scalar-relativistic r2SCAN run on two-atom system of uncharged Ti and Ba in free space, barium projectile, titanium target at rest, energies in the laboratory system, classical scattering by the repulsive branch of the lowest state identified (remark: not checked against measurements) finished: S_n at 387 eV = 699 eV Å², S_n at 1161 eV = 1280 eV Å², S_n at 3869 eV = 2200 eV Å², S_n at 11607 eV = 3400 eV Å²